Q: What does GFN1-xTB (tight binding) give for titanium sulfide (Ti2S) [P6_3/mmc]?
A: The density of electronic states g(E) within roughly 0.2 eV on either side of the Fermi level is 2.939 states/eV per atom, the Hill shear modulus is 42.62 GPa, the VRH Young's modulus is 109.4 GPa, the elastic stiffness constant C11 is 101.2 GPa, the elastic stiffness constant C12 is 46.43 GPa and the elastic stiffness constant C13 is 96.43 GPa.

Task: estimate the HSE06 result for potassium niobium sulfide (K3Nb2S11) [C2/c] (remark: doubtful).
Answer: m_h* (harmonic average over directions) 7.058 m₀